Computed values

compound, space group, case, theory, remark, result
InSbS, "C2/m, no. 12", "atomically thin sheet, 4-layer-thick film", r²SCAN+D3(BJ), -, average nearest-neighbor distance ⟨d_NN⟩ 2.624 Å; thickness t measured between outermost atomic centres 19.96 Å; average layer spacing d_avg 5.607 Å
Ca2Pt2Ge, "Fdd2, no. 43", "(100) slab, 4.9 Å slab", DFT-r2SCAN, -, average nearest-neighbor distance ⟨d_NN⟩ 2.624 Å; height difference between the highest and lowest nuclei in the film 4.112 Å; minimum nearest-neighbour distance 2.436 Å
Ni2CuAl4, "R3m, no. 160", "neutral Cu_Ni defect (next to 3 Al, 3 Cu and 6 Ni), relative to the pure elements, supercell of 28 atoms", DFT (LDA), doubtful: it includes the strain energy of another functional's geometry, energy of formation 0.2 eV
La2Ir4Sn3Sb, P-4m2, "neutral Sn vacancy (4-fold site), 30-atom cell", GAM, -, density of electronic states g(E) within roughly 0.4 eV on either side of the Fermi level 0.677 states/eV per atom
HfSn2SiO8, "Immm, no. 71", "neutral V_Sn defect, relative to the pure elements, supercell of 24 atoms", DFT-PBEsol, doubtful, energy of formation 11.0 eV
ScVSb, -, "film with its surfaces parallel to the (001) planes, film thickness ~13 Å, plane indexed on the ordered lattice, Hf replacing the outermost Sc atoms", DFT-PBEsol, -, density of electronic states g(E) within roughly 0.2 eV on either side of the Fermi level 0.803 states/eV per atom; spin polarization around the Fermi energy 2.81 %; maximum atom-resolved spin moment 0.314 Bohr magnetons
Rh2Ga5, "C2/c, no. 15", "(001) slab, 7.1 Å slab", DFT-PBEsol, -, calculated bandgap energy 0.0 eV
Zr7As4, "P-1, no. 2", "neutral V_Zr defect (site 3 of 8), calculated in a cell of 44 atoms", r²SCAN+SOC, -, density of electronic states g(E) within roughly 0.4 eV on either side of the Fermi level 0.629 states/eV per atom